## Sc2CuGeO5 (P3m1)
LDA results
net magnetic moment: 0.01 μB per atom

## Sm2NiSnO6 (P4/mmm)
PET-OMat-S (machine-learned potential) results
volume: 12.7 Å³ per atom

## ScBiS₃ (R3c), -1% biaxial strain in the (0001) plane
PBEsol results
energy relative to the unstrained cell: 1.587 meV/atom
mean in-plane stress, positive in tension: -1.052 GPa

## RbHgCO₃F (P-6m2)
SevenNet-0 (machine-learned potential) results
formation energy: -1.48 eV per atom